Calculated properties

monoclinic Au<sub>4</sub>Cu<sub>5</sub>Zn (110) surface (space group C2/m), 11.2 Å slab by HSEsol => E<sub>vac</sub> − E<sub>F</sub> 4.7 eV
MoSi2-type Au2Al (space group I4/mmm), (101) surface, 12.4 Å film by vdW-DF => density of states N(E) averaged over approximately E<sub>F</sub> ± 0.2 eV 0.250 states/eV per atom